Calculated properties

| Crystal | Symmetry | Functional | Energy span from the hole-doping limit to the electron-doping limit [eV] |
|---|---|---|---|
| tetragonal Li2GaAlSi4As8 | #81 | derived from HSE06, and from the study of doping limits (r2SCAN, against HSE06's band edges) | 0.69 |
| Al14Sb17 | R3m | derived from HSE06, and from the study of doping limits (r2SCAN+rVV10, against HSE06's band edges) | 0.77 |
| monoclinic NaMgZnAlTe4 | #7 | derived from HSE06, and from the study of doping limits (r2SCAN, against HSE06's band edges) | 1.09 |
| Zn2PdO4 | P4122 | derived from HSE06, and from the study of doping limits (r2SCAN, against HSE06's band edges) | 1.24 |
| orthorhombic SrLaInSeS3 | #62 | derived from HSE06, and from the study of doping limits (r2SCAN+rVV10, against HSE06's band edges) | 0.84 |
| monoclinic MgSc8(SH)6Se2S8 | #5 | derived from HSE06, and from the study of doping limits (r2SCAN, against HSE06's band edges) | 0.54 |
| CsK7Si8 | Pa-3 | derived from HSE06, and from the study of doping limits (r2SCAN+rVV10, against HSE06's band edges) | 0.50 |
| monoclinic Al3SbTe3 | #8 | derived from HSE06, and from the study of doping limits (r2SCAN+rVV10, against HSE06's band edges) | 0.70 |
| RbGaGe4Se10 | I-4 | derived from HSE06, and from the study of doping limits (r2SCAN+rVV10, against HSE06's band edges) | 0.91 |
| MgGa2Te4 | Pc | derived from HSE06, and from the study of doping limits (r2SCAN+rVV10, against HSE06's band edges) | 0.71 |
| LiAlSi2As4 | Pmn21 | derived from HSE06, and from the study of doping limits (r2SCAN, against HSE06's band edges) | 0.48 |
| orthorhombic Hg2CdTeSe2 | #36 | derived from HSE06, and from the study of doping limits (r2SCAN+rVV10, against HSE06's band edges) | 1.11 |
| tetragonal KInGe4Se8S2 | #82 | derived from HSE06, and from the study of doping limits (r2SCAN+rVV10, against HSE06's band edges) | 0.55 |
| Lu3CuSiS7 | P63 | derived from HSE06, and from the study of doping limits (r2SCAN, against HSE06's band edges) | 1.24 |
| orthorhombic ScSnS2Br | #62 | derived from HSE06, and from the study of doping limits (r2SCAN+rVV10, against HSE06's band edges) | 1.36 |
| trigonal YAg4Sc3S8 | #156 | derived from HSE06, and from the study of doping limits (r2SCAN, against HSE06's band edges) | 0.47 |